Calculated properties

crystal & symmetry & system & functional & remark & result \\
\hline
orthorhombic LaPS & Pnma, orthorhombic & conduction-band electrons & r2SCAN + SOC & The undoped crystal's own electrons and holes change the coefficient by 10 μV/K or more up to 10¹⁸ per cm³ at 600 K and up to 10¹⁹ at 900 K, and the second set's often at heavier doping and lower temperature too. Those values hang on the gap, and on giving electrons and holes the same relaxation time. r2SCAN usually makes a gap too narrow. HSE06 gives these bands a gap of 0.73 eV & Seebeck coefficient S at T = 300 K and doping concentration 1e+18 cm⁻³ -363 uV/K; Seebeck coefficient S at T = 300 K and doping concentration 1e+19 cm⁻³ -177 uV/K; Seebeck coefficient S at T = 300 K and doping concentration 1e+20 cm⁻³ -51 uV/K \\
orthorhombic ordered Mg$_{0.5}$Hg$_{0.5}$Te & Pmn2$_{1}$, orthorhombic & p-type conduction & r2SCAN + SOC & The undoped crystal's own electrons and holes change the coefficient by 10 μV/K or more up to 10¹⁸ per cm³ at 900 K, and the second set's often at heavier doping and lower temperature too. Those values hang on the gap, and on giving electrons and holes the same relaxation time. r2SCAN usually makes a gap too narrow. HSE06 gives these bands a gap of 1.14 eV & max. power factor/τ (T = 300 K) 7.4 ×10¹⁰ W/(m K² s); max. power factor/τ (T = 600 K) 17 ×10¹⁰ W/(m K² s); max. power factor/τ (T = 900 K) 27 ×10¹⁰ W/(m K² s) \\